DFT results

Compound & Space group & Theory & Result \\
\hline
CdMg4O5 & I-4m2, no. 119 & r2SCAN+rVV10 & volume 12.6 Å³/atom \\
LaSbRu2O6 & R3, no. 146 & MACE-MPA-0 (machine-learned potential) & shear modulus (Hill average) 34.96 GPa; Young's modulus (Hill average) 96.54 GPa; elastic constant C11 224.0 GPa; elastic constant C12 168.0 GPa; elastic constant C13 102.9 GPa; elastic constant C33 128.2 GPa \\